Simulation summary

| formula | symmetry | case | theory | remark | result |
|---|---|---|---|---|---|
| InSe3Y | R3m | T = 300 K | r²SCAN+rVV10 | - | phonon frequency at which cumulative κ_lat reaches 50% of the total 44 cm⁻¹; phonon frequency at which cumulative κ_lat reaches 90% of the total 74 cm⁻¹ |
| RbOH·H2O | Cmc2_1 | - | r2SCAN | - | optical dielectric constant 2.31; ε_ionic 4.10; refractive index 1.52; birefringence 0.057; R (below E_g) 0.043; electronic polarizability 5.00 Å³ per formula unit |
| Mn4O9Ta2 | P-3c1 | - | HSE06 | - | optical dielectric constant 4.28; refractive index 2.07; birefringence 0.065; R (below E_g) 0.121; electronic polarizability 22.0 Å³ per formula unit |
| B2Mg3O8Pt | C2/m | n-type conduction | r²SCAN+SOC | The electrons are so heavy that they may hop rather than move in bands, which the calculation assumes | thermoelectric power at 300 K and a carrier density of 1e+18 cm⁻³ -809 uV/K; thermoelectric power at 300 K and a carrier density of 1e+19 cm⁻³ -611 uV/K; thermoelectric power at 300 K and a carrier density of 1e+20 cm⁻³ -412 uV/K; thermoelectric power at 300 K and a carrier density of 1e+21 cm⁻³ -214 uV/K |
| NaO8PrSe2 | P-1 | - | r2SCAN | - | ε(0) 8.4 |
| Y2OS2 | P21/c | - | r2SCAN | - | optical dielectric constant 5.72; ε_ionic 10.9; refractive index 2.39; birefringence 0.082; R (below E_g) 0.168; electronic polarizability 14.1 Å³ per formula unit |
| NaSc(BH4)4 | Cmcm | - | r2SCAN | has imaginary modes; without LO-TO splitting | highest Γ-point phonon frequency 2594 cm⁻¹ |
| Fe6Ge2Si | P-62m | - | r2SCAN | - | highest lattice vibrational frequency 478 cm⁻¹; arithmetic mean of the phonon frequencies 216 cm⁻¹; Θ_D from the first moment of the phonon DOS 414 K; largest gap in the phonon spectrum 109 cm⁻¹; ZPE 40.2 meV/atom; c_V(298 K) 0.398 J/(g K) |
| K3Cu2O4 | Cmcm | at 600 K | r2SCAN | - | phonon thermal conductivity in the a direction inside one 100 nm grain 1.2 W/m·K; single-grain lattice thermal conductivity κ_l (b axis, 100 nm grain) 0.78 W/m·K; lattice thermal conductivity κ_L of an individual 100 nm crystallite along the c axis 2.0 W/m·K |
| chalcopyrite zinc germanium phosphide | I-42d | - | r²SCAN+SOC | - | conductivity-to-relaxation-time ratio (undoped, a direction, 900 K) 0.0018 ×10¹⁸ per Ω m s; σ_cc/τ at zero doping and T = 900 K 0.0021 ×10¹⁸ per Ω m s |
| EuPSe3 | P2_1/c | - | r²SCAN+rVV10 and HSE06 | - | position of the strongest infrared absorption band 438 cm⁻¹; absolute infrared intensity of the most intense band 195 km/mol; sum of IR intensities 683 km/mol; maximum polar-mode LO frequency ω_LO 468 cm⁻¹ |
| ordered GaAs0.875P0.125 | F-43m | n-type conduction | PBEsol on HSE06 bands | - | high-energy cut-off of the phonon spectrum 42 meV |